Hf2NbSb [P4/mmm], Ti substituting for Nb, 1 in 8 by DFT (PBEsol) → density of states within about 0.4 eV of the Fermi level 0.715 states/eV per atom
Co₂CrZn₂ [I4/mmm], neutral antisite chromium on the zinc sublattice (Cr_Zn), relative to the pure elements, supercell of 25 atoms by SevenNet-0 (machine-learned potential) → formation energy 0.33 eV
PdSe₂Sn [R3̄m], (112̄0) slab, 7.9 Å thin film by rVV10 → work function 4.67 eV
Ba₂O₁₈Ru₇ [P1̄] by r2SCAN meta-GGA (remark: doubtful) → density of states within about 0.4 eV of the Fermi level 0.343 states/eV per atom, spin polarisation near the Fermi level -15.14 %, largest spin moment on one atom 1.287 μB